Calculated properties

DFT (LDA) gives C12F8N4O2 in C2/m (remark: doubtful: it includes the strain energy of another functional's geometry) a formation energy per atom of -0.6 eV/atom. PET-OMat-S (machine-learned potential) gives Nb4CrMoB4 in P4/m a formation energy per atom of -0.6 eV/atom. SOGGA predicts that Pd2Bi in Cmc21 has a formation energy per atom of -0.2 eV/atom. vdW-DF3-opt2 gives Ba4TeSI2 in P-1 (remark: doubtful: it includes the strain energy of another functional's geometry) a formation energy per atom of -1.9 eV/atom. DFT-PBEsol predicts that Cu2InBO4 in I-4 has a formation energy per atom of -1.3 eV/atom. r2SCAN+rVV10 gives Sc3Pd2Cu in P-3m1 a formation energy per atom of -0.7 eV/atom. DFT-r2SCAN predicts that Ag4PdCu3 in C2/m has a formation energy per atom of 0.1 eV/atom. PET-OMAD-S+D3(BJ) (machine-learned potential) gives Li5NBr2 in Immm a formation energy per atom of -1.2 eV/atom. DFT-PBEsol predicts that TiV2C2 in Immm has a formation energy per atom of -0.7 eV/atom. MACE-MPA-0 (machine-learned potential) predicts that BaPdPt2O6 in Cmmm has a formation energy per atom of -1.1 eV/atom. DFT (LDA) gives IrOBr in Pmmn (remark: doubtful: it includes the strain energy of another functional's geometry) a formation energy per atom of -0.5 eV/atom. rMS-RPBEl predicts that In2Sc3Ga2N7 in I4mm (remark: doubtful: it includes the strain energy of another functional's geometry) has a formation energy per atom of -0.6 eV/atom. RPA@r2SCAN gives CdTaNi2 in P4/mmm a formation energy per atom of -0.1 eV/atom. DFT-PBEsol gives Zr3Pt in Cmcm a formation energy per atom of -0.6 eV/atom. DFT-PBEsol predicts that HfZrSi2 in P4/mmm has a formation energy per atom of -0.7 eV/atom. PET-OMat-S (machine-learned potential) predicts that Ga3N2Sb in R3 has a formation energy per atom of 0.0 eV/atom. DFT-HSE06 predicts that ThOF2 in Pmmn (remark: doubtful: it includes the strain energy of another functional's geometry) has a formation energy per atom of -4.1 eV/atom. In the lab, ThOF2 (phase not stated) shows a formation enthalpy of -1665.2 kJ/mol (298 K). DFT-r2SCAN predicts that In8Al2P8BiSb in Pm has a formation energy per atom of -0.3 eV/atom. OFR2 gives SrPdPb3 in I4mm a formation energy per atom of -0.4 eV/atom. OFR2 predicts that Co2PtNiSi2 in P-4m2 has a formation energy per atom of -0.4 eV/atom. BEEF-vdW predicts that Cu2CdSnSe3Te in Amm2 (remark: doubtful: it includes the strain energy of another functional's geometry) has a formation energy per atom of -0.3 eV/atom. DFT-PBEsol predicts that Mn5Ni in Amm2 has a formation energy per atom of 0.0 eV/atom. MACE-MPA-0 (machine-learned potential) gives VFe4AlSi2 in R3m (R3m configuration, 25% heteroatomic pairs) a formation energy per atom of -0.4 eV/atom. DFT (LDA) predicts that BaCaHgP2 in P1 (P1 configuration, 64% heteroatomic pairs) (remark: doubtful: it includes the strain energy of another functional's geometry) has a formation energy per atom of -1.0 eV/atom.